[DFT-PBEsol] Ru (P63/mmc), randomly placed Al atoms on Ru sites, 3.1 per 100 lattice sites: typical distance from Al to the nearest Al = 3.71 Å, typical distance from Al to the nearest Ru = 2.64 Å, typical distance from Ru to the nearest Ru = 2.61 Å
[DFT-PBEsol] amorphous YAl, melt-quenched (remark: even the perfect host changes shape in PBEsol, so it may not keep this structure; a learned potential made the glass): typical distance from Al to the nearest Al = 2.67 Å, typical distance from Al to the nearest Y = 2.97 Å, typical distance from Y to the nearest Y = 3.37 Å
[DFT-PBEsol] AlNi (Pm-3m, No. 221), Ni randomly substituted for Al, 6.1 per 100 lattice sites, or 12% of the Al sites: typical distance from Al to the nearest Al = 2.82 Å, typical distance from Al to the nearest Ni = 2.43 Å, typical distance from Ni to the nearest Ni = 2.49 Å
[DFT-PBEsol] RhAl (Pm-3m), randomly placed Rh atoms on Al sites, 6.1 per 100 lattice sites, or 12% of the Al sites: typical distance from Al to the nearest Al = 2.95 Å, typical distance from Al to the nearest Rh = 2.53 Å, typical distance from Rh to the nearest Rh = 2.68 Å